First-principles data

Cs2 Cu1 Ga1 I6 in Fm-3m by DFT (PBE) -> density ρ 4.968 g cm⁻³, average nearest-neighbour interatomic distance 3.116 Å, cell parameter a 11.58 Å, mean Ga-site bond distance (CN = 6) 2.924 Å
SbAl2PAs2 in Cm by DFT (PBE) -> density ρ 3.931 g cm⁻³, average nearest-neighbour interatomic distance 2.439 Å, cell parameter a 6.796 Å, unit cell dimension b 12.23 Å, lattice parameter c 4.089 Å, angle β between the conventional lattice vectors a and c 117.6 deg
C5 Ge1 Si4 in I-4 by DFT (PBEsol) -> density ρ 3.799 g cm⁻³, average nearest-neighbour interatomic distance 1.898 Å, cell parameter a 6.970 Å, lattice parameter c 4.410 Å, mean Ge-site bond distance (CN = 4) 1.980 Å
Na1 Sb2 Se4 Tl1 in C2/m by DFT (PBEsol) -> density ρ 6.159 g cm⁻³, average nearest-neighbour interatomic distance 2.863 Å, cell parameter a 14.47 Å, unit cell dimension b 4.128 Å, lattice parameter c 7.205 Å, angle β between the conventional lattice vectors a and c 99.83 deg